Q: What does r2SCAN molecular dynamics give for one impact of a neutral 25 eV F atom on TiN(100) surface without adsorbates (normal impact, 0.1 Å off the highest Ti site, straight-line path 0.10 Å from an Ti 0.2 Å beneath the top and 0.10 Å from an N 2.2 Å beneath the top, slab temperature 0 K, depth zero at the host's top atom, positive beneath and negative above it) (remark: one trajectory, not a mean)?
A: The projectile kinetic energy at 27.9 fs is 9.23 eV.

Task: estimate the r2SCAN molecular dynamics result for one impact of a neutral 25 eV He atom on bare (100) face of W (normal incidence, impact parameters 1.86 and 1.91 Å to two top-layer W atoms, slab at 0 K, depth measured from the topmost host atom, positive inward) (remark: one trajectory, not a mean).
Answer: projectile kinetic energy at 276.2 fs 0.61 eV

Q: What does r2SCAN molecular dynamics give for one impact of a neutral 50 eV Ar atom on bare (110) face of Mo (55° off normal, 0 K slab, initial line of flight 1.28 and 1.59 Å from two Mo atoms of the top layer, depth z positive into the slab from the outermost host atom) (remark: one trajectory, not a mean)?
A: The projectile kinetic energy at 104.7 fs is 42.09 eV.

Q: What does r2SCAN molecular dynamics give for one impact of a neutral 75 eV Ar atom on fluorinated m-HfO2(-111) slab with F coverage of 18.3 nm⁻² (normal incidence (polar angle 0°), impact parameter 0.1 Å to the highest atom (F), 0.08 Å to F 1.8 Å above the top and 0.69 Å to Hf at the top, slab temperature 0 K, depths below the host's topmost atom, negative above) (remark: one trajectory, not a mean)?
A: The projectile kinetic energy at 0.7 fs is 75.00 eV, the projectile kinetic energy at 4.1 fs is 74.85 eV, the projectile kinetic energy at 7.5 fs is 72.78 eV, the projectile kinetic energy at 11.1 fs is 57.93 eV, the projectile kinetic energy at 14.6 fs is 27.44 eV and the projectile kinetic energy at 16.5 fs is 13.20 eV.

Q: What does r2SCAN molecular dynamics give for one impact of a neutral 5 eV Cl atom on unterminated amorphous InGaZnO4 (normal incidence, aimed 0.1 Å from the highest In atom, on a line passing 1.69 Å from O at the top and 0.10 Å from In 1.2 Å below the top, slab at 0 K, depth measured below the host's highest atom, negative above it) (remark: one trajectory, not a mean; a learned potential made the glass)?
A: The projectile kinetic energy at 91.3 fs is 0.70 eV, the projectile kinetic energy at 130.3 fs is 0.37 eV and the projectile kinetic energy at 171.7 fs is 0.26 eV.

Q: What does r2SCAN molecular dynamics give for one impact of a neutral 50 eV Ar atom on free monolayer of h-BN (incident at 75° from the normal, on a line that passes 1.94 Å from N at the top and 1.56 Å from B at the top, slab at 0 K, depths below the host's highest atom, negative above it) (remark: one trajectory, not a mean)?
A: The projectile kinetic energy at 0.8 fs is 50.03 eV, the projectile kinetic energy at 5 fs is 50.02 eV, the projectile kinetic energy at 9.2 fs is 50.00 eV, the projectile kinetic energy at 13.4 fs is 49.96 eV, the projectile kinetic energy at 17.6 fs is 49.88 eV and the projectile kinetic energy at 21.8 fs is 49.72 eV.

Task: estimate the r2SCAN molecular dynamics result for one impact of a neutral 35 eV Ar atom on MgO(100) surface without adsorbates (incidence 0° from the normal, target 0.1 Å from the outermost atom, O, straight path 0.09 Å from O at the top and 0.10 Å from Mg located 2.1 Å below the top, T_slab = 0 K, depth counted down from the host's highest atom, negative above) (remark: the total energy wasn't well conserved; one trajectory, not a mean).
Answer: projectile kinetic energy at 1 fs 35.03 eV, projectile kinetic energy at 6 fs 34.92 eV, projectile kinetic energy at 11 fs 33.75 eV, projectile kinetic energy at 16.3 fs 26.55 eV, projectile kinetic energy at 19.9 fs 17.16 eV and projectile kinetic energy at 23.9 fs 9.06 eV

Task: estimate the r2SCAN molecular dynamics result for one impact of a neutral 25 eV Ne atom on amorphous SiO2 with 1.4 free OH groups per nm² (incident along the normal, aimed at a point 0.1 Å from the highest Si atom, on a line that passes 1.28 Å from O at the top and 1.96 Å from H 0.1 Å above the top, slab at 0 K, at the moment of the greatest force on the projectile) (remark: the total energy wasn't well conserved; one trajectory, not a mean; a learned potential made the glass).
Answer: Ek(projectile) 5.71 eV

Q: What does r2SCAN molecular dynamics give for one impact of a neutral 25 eV Ar atom on Si(100)-(2×1):Cl (one Cl per dimer atom) after exchange of 3.4 Cl per nm² for F (impinging along the normal, aimed 0.1 Å from the highest Si, with the line 0.58 Å from an F atom 1.5 Å over the top and 0.10 Å from an Si atom in the top level, surface at 0 K, depths below the host's highest atom (above it negative)) (remark: one trajectory, not a mean)?
A: The projectile kinetic energy at 1.2 fs is 25.02 eV, the projectile kinetic energy at 7.1 fs is 24.89 eV, the projectile kinetic energy at 13.1 fs is 23.18 eV, the projectile kinetic energy at 19.7 fs is 13.83 eV, the projectile kinetic energy at 21.3 fs is 11.15 eV and the projectile kinetic energy at 30.3 fs is 5.85 eV.

Q: What does r2SCAN molecular dynamics give for one impact of a neutral 25 eV Xe atom on Cl:Si0.5Ge0.5(100)-2×1 with one terminal Cl on each of the two atoms of every dimer (impinging along the normal, aimed 0.1 Å from the highest Si, with the line 0.64 Å from an Cl atom 1.9 Å over the top and 0.10 Å from an Si atom in the top level, surface at 0 K, depths below the host's highest atom (above it negative)) (remark: one trajectory, not a mean)?
A: The projectile kinetic energy at 63.2 fs is 7.98 eV, the projectile kinetic energy at 82.7 fs is 7.12 eV, the projectile kinetic energy at 210.9 fs is 0.03 eV, the projectile kinetic energy at 336.9 fs is 1.62 eV, the projectile kinetic energy at 456.9 fs is 1.76 eV and the projectile kinetic energy at 612.9 fs is 1.88 eV.

Q: What does r2SCAN molecular dynamics give for one impact of a neutral 15 eV Ar atom on unterminated amorphous Al2O3 (impact along the surface normal, aimed at 0.1 Å from the centre of the broadest gap between the top-lying atoms, b = 0.60 Å relative to O 1.6 Å below the top and b = 1.78 Å relative to Al 1.7 Å below the top, slab at 0 K, depths from the host's highest atom, sign negative above it) (remark: one trajectory, not a mean; a learned potential made the glass)?
A: The projectile kinetic energy at 110.6 fs is 1.54 eV, the projectile kinetic energy at 131.6 fs is 2.36 eV, the projectile kinetic energy at 149.6 fs is 2.58 eV, the projectile kinetic energy at 167.6 fs is 2.60 eV and the projectile kinetic energy at 185.6 fs is 2.57 eV.